First-principles data

α-quartz SiO2(0001) with 9.7 F per nm², recoil ejection of SiF2 from the surface, kick along the outward normal to the group SiF2 as a whole, which has 2 Si-O bonds to the surface and whose Si lies 1.29 Å below the highest atom, 1.44 nm² cell at 0 K, one trajectory after a recoil of 17.83 eV, the departing fragment being the kicked atoms with any ligands that hung on them, less any that have broken away by r²SCAN molecular dynamics (remark: may be off, as the trajectory didn't conserve energy well) → sphere-projected magnetic moment of the leaving fragment at 7.5 fs 0.00 Bohr magnetons, sphere-projected magnetic moment of the leaving fragment at 16.46 fs 0.00 Bohr magnetons, sphere-projected magnetic moment of the leaving fragment at 26.15 fs 0.00 Bohr magnetons, sphere-projected magnetic moment of the leaving fragment at 42.21 fs 0.00 Bohr magnetons, sphere-projected magnetic moment of the leaving fragment at 79.44 fs 0.00 Bohr magnetons, sphere-projected magnetic moment of the leaving fragment at 157.06 fs 0.00 Bohr magnetons
fluorine-modified monoclinic HfO2(-111) (formerly bare, O substituted by 2 F, 0.8 per nm²), recoil ejection of HfF from the surface, 22.75 eV recoil along the outward surface normal applied to HfF as a unit, bridging ligands included, 6 Hf-O and 2 F-Hf surface bonds, Hf 1.59 Å beneath the topmost atom, 1.31 nm² supercell, T = 0 K, single MD trajectory, fragment taken as the kicked atoms with any ligands carried along, less any that detached by r²SCAN molecular dynamics (remark: may be off, as the trajectory didn't conserve energy well) → sphere-projected magnetic moment of the leaving fragment at 101.75 fs 0.00 Bohr magnetons, sphere-projected magnetic moment of the leaving fragment at 127.65 fs 0.00 Bohr magnetons, sphere-projected magnetic moment of the leaving fragment at 153.57 fs 0.00 Bohr magnetons, sphere-projected magnetic moment of the leaving fragment at 183.97 fs 0.00 Bohr magnetons, sphere-projected magnetic moment of the leaving fragment at 218.18 fs 0.00 Bohr magnetons, sphere-projected magnetic moment of the leaving fragment at 256.99 fs 0.00 Bohr magnetons
fluorinated monoclinic ZrO2(001) surface with 7.5 bridging fluorine atoms per square nanometre, recoil ejection of ZrF2 from the surface, 13.88 eV recoil along the outward surface normal applied to ZrF2 as a unit, bridging ligands included, 4 Zr-O and 2 F-Zr surface bonds, Zr 1.14 Å beneath the topmost atom, 1.07 nm² supercell, T = 0 K, single MD trajectory, fragment taken as the kicked atoms with any ligands carried along, less any that detached by r²SCAN molecular dynamics → sphere-projected magnetic moment of the leaving fragment at 134.03 fs 0.00 Bohr magnetons, sphere-projected magnetic moment of the leaving fragment at 167.03 fs 0.00 Bohr magnetons, sphere-projected magnetic moment of the leaving fragment at 203.03 fs 0.00 Bohr magnetons, sphere-projected magnetic moment of the leaving fragment at 242.03 fs 0.00 Bohr magnetons
rearranged form of fluorinated wurtzite ZnO(10-10), with F, recoil ejection of Zn from the surface, kick along the outward normal to the Zn atom, which has 4 Zn-F and 1 Zn-O bonds to the surface and lies 1.34 Å below the highest atom, 1.34 nm² cell at 0 K, one trajectory after a recoil of 4.854 eV, the departing fragment being the kicked atoms with any ligands that hung on them, less any that have broken away by r²SCAN molecular dynamics (remark: may be off, as the trajectory didn't conserve energy well) → sphere-projected magnetic moment of the leaving fragment at 15.32 fs 0.00 Bohr magnetons, sphere-projected magnetic moment of the leaving fragment at 33 fs 0.00 Bohr magnetons, sphere-projected magnetic moment of the leaving fragment at 50.99 fs 0.00 Bohr magnetons, sphere-projected magnetic moment of the leaving fragment at 74.99 fs 0.00 Bohr magnetons, sphere-projected magnetic moment of the leaving fragment at 104.99 fs 0.00 Bohr magnetons, sphere-projected magnetic moment of the leaving fragment at 152.99 fs 0.00 Bohr magnetons